Simulation summary

compound, space group, case, functional, remark, result
gaseous IrMeCl3, -, name: trichloro(methyl)iridium, binary-encounter-Bethe (BEB) theory on G0W0 levels//ωB97X-D3(BJ), not checked against measurements, "k_ion (Maxwellian electrons, kBT = 2 eV) 5e-16 m³/s; k_ion (Maxwellian electrons, kBT = 3 eV) 4.2e-15 m³/s; k_ion (Maxwellian electrons, kBT = 5 eV) 2.8e-14 m³/s; k_ion (Maxwellian electrons, kBT = 10 eV) 1.4e-13 m³/s"
Ru(Me-amd)2(CO)2 adsorbed on Ru(10-15) precovered with 17.7 Si per nm², -, "1.69 nm² cell, Me-amd: N,N'-dimethylacetamidinate", rev-vdW-DF2, this method missed its lab check on clean surfaces; the layer is metastable, chemisorption or physisorption energy (negative if bound) -2.40 eV
CH3CH(CH2)O adsorbed on Si/Ti-terminated Ti5Si3(0001), -, -, r2SCAN+rVV10//rev-vdW-DF2, "the same calculation in rev-vdW-DF2 missed its lab check; run without spin, with rev-vdW-DF2's change with spin added; the program warned about an electronic state; some starts fell apart, so it may be short-lived", "ΔEf (vs. CH4(g), H2O(g), H2(g)) 0.18 eV"
4H-SiC, P63mc, "Ga on Si's site next to Sc on Si's site, in its lowest form at each charge", HSEsol, the pair may not be bound; not checked against measurements, "relaxation volume (charge state -2, electron reservoir at the VBM) 14.1 Å^3; V_rel (q = -2, EF = CBM) 13.4 Å^3; dE_f/dε_∥ ((001) biaxial strain, tension positive, charge state -2, EF = E_VBM) -369 meV/%; lowest slope of formation energy vs. tensile strain among defect orientations, uniaxial stress along [100], charge -2, Fermi level at the valence band maximum -148 meV/%; upper limit over orientations of the formation energy vs. tensile strain slope, uniaxial stress along [100], charge -2, Fermi energy at the valence band edge -144 meV/%"
NiSi, Pnma, "Al–Al solute pair (both atoms on Si lattice sites), MnP type structure, 96-site supercell, 2.72 Å apart, on lattice sites 2.65 Å apart, sharing 2 host neighbours", DFT-r2SCAN, not checked against measurements, binding energy (positive for attraction) -0.061 eV
"thermal ALD of tungsten on W(110) with W(CH3)6 as the precursor, followed by O2 and then NH3", -, "doses: 10 Pa for 2 s then 100 Pa for 10 s then 100 Pa for 10 s, with 5 s purges", a mean-field microkinetic model on rev-vdW-DF2 (worse than guessing on published processes), "this model missed its lab check; the model has no sink for the precursor's carbon, so any that stays limits growth; no sign that the precursor is stable; saturation is unsure, as dense layers rebuild the surface; rests on which adsorbates are assumed to crowd each other; the precursor may go on decomposing, so the real window may end far lower; the film may be impure", "highest temperature of the ALD window, scanned from 50 to 400 °C 400 °C"
gaseous Cu(acac)(thf), -, name: (acetylacetonato)(tetrahydrofuran)copper, G0W0@ωB97X-D3(BJ)//ωB97X-D3(BJ), not checked against measurements, "negative of the energy of occupied level 7 relative to vacuum, counted from the highest, degenerate levels grouped 10.2 eV; negative of the energy of occupied level 8 relative to vacuum, counted from the highest, degenerate levels grouped 11.0 eV; negative of the energy of occupied level 9 relative to vacuum, counted from the highest, degenerate levels grouped 11.6 eV; negative of the energy of occupied level 10 relative to vacuum, counted from the highest, degenerate levels grouped 12.3 eV; negative of the energy of occupied level 11 relative to vacuum, counted from the highest, degenerate levels grouped 12.8 eV; negative of the energy of occupied level 12 relative to vacuum, counted from the highest, degenerate levels grouped 12.9 eV"
amorphous 1:3:6 indium-gallium-zinc oxide, -, "O atom (neighbours Zn at 1.97 Å (which has 4 O), Zn at 2.04 Å (4 O), In at 2.09 Å (5 O), In at 2.33 Å (6 O); 2.45 Å from the defect) at an O vacancy (charge 0; the missing O was bonded to 1 Ga and 3 Zn; nearest metals Ga at 1.4 Å, Zn at 1.7 Å, Zn at 1.8 Å, Zn at 2.5 Å and Zn at 3.5 Å)", r2SCAN with half a core hole, such values missed their lab check; a learned potential made the glass, "O K-edge XANES onset shift (same atom, with defect minus without) -0.02 eV; change in oxygen K-edge X-ray absorption centroid energy from that of the same atom without the defect 0.03 eV"
Gd-doped polar orthorhombic Hf0.75Zr0.25O2 (Pca2₁) with Gd on 12.5% of cation sites and charge-compensating vacancies on 3.12% of O sites, -, "stress-free, one quasi-random Hf21Zr7Gd4O62 cell, uniform polarization reversal through the tetragonal structure", HSE06 on r2SCAN+rVV10 geometries, not checked against measurements, barrier height for polarization switching 38.2 meV per formula unit
rutile SnO2, P4_2/mnm, "zinc incorporated on the tin sublattice (ZnSn), charge -1, spin 1/2, about Cs symmetry, nucleus: Sn with 6 O at 2.02 to 2.09 Å, 4.82 Å from the atom with the most spin, mean of 2 alike", DD-PBE0 on HSE06 geometries, the isotropic part lacks core polarization, a_iso(¹¹⁹Sn) 13.0 MHz; anisotropic ¹¹⁹Sn hyperfine coupling constant b (A∥ = a + 2b) -0.86 MHz
the aqueous cleavage of the In-N bond of In(OH)2(H2O)-NHIn(OH)2(H2O) (a cluster model of InN) by HCl, -, "3 further explicit waters, etchant at 1 mol/L, its parts already together, a path on which the metal first binds the new group", ωB97M-V/SMD//B3LYP-D4, "this method missed its lab check; includes the metal's uptake of water; the metal may hold too few waters; forms with a further bridge, which can be much lower, were left out", "Gibbs free energy of the reactant complex relative to the separated reactants at 25 °C -96.4 kJ mol⁻¹; ΔG_TS1 relative to the sum of the isolated reactants (In–Cl bond making, T = 25 °C) -77.1 kJ mol⁻¹; relative free energy of the pre-cleavage intermediate carrying a new non-aqua ligand on the metal (25 °C, sum of isolated reactants set to zero) -113.5 kJ mol⁻¹; ΔG(TS2, In–N cleavage + H transfer) vs. separated reactants at 25 °C -52.9 kJ mol⁻¹; ΔG(separated reactants → product complex) at 25 °C -126.9 kJ mol⁻¹"
ZB GaAs, -, "vacancy–hydrogen defect pair (V_As–H_i), net spin 0 μB at charge +2 and 1 μB at charge +1, in a metastable form at charge +1", HISS + one-dimensional multiphonon theory with HSE06 coupling, "one charge is never the lowest (negative U); such values missed their lab check badly, and real capture can be far faster", "direct multiphonon hole capture cross-section at 300 K, charge state +1 6.8e-17 cm²"